Simulation summary

SnSi4C3Ge2 in R3m (external pressure of 1.5 GPa) was studied in GGA-PBEsol, where its relative change in volume ΔV/V0 equals -1.271 %.

SrMgCuP2 in P3m1 was studied in GGA-PBE, where its computed bandgap energy equals 0.0 eV.